- Th2Ge (space group I4/mcm): anisotropic Eliashberg theory in PBEsol superconducting transition temperature from anisotropic Eliashberg theory 0.0 K
- Rh2H3 (space group P-4m2): anisotropic Eliashberg theory in PBEsol superconducting transition temperature from anisotropic Eliashberg theory 1.1 K
- L12 ZrIr3 (space group Pm-3m): anisotropic Eliashberg theory in PBEsol superconducting transition temperature from anisotropic Eliashberg theory 0.4 K
- NaSrBe2Ge2 (space group P6_3/mmc): anisotropic Eliashberg theory in PBEsol superconducting transition temperature from anisotropic Eliashberg theory 2.1 K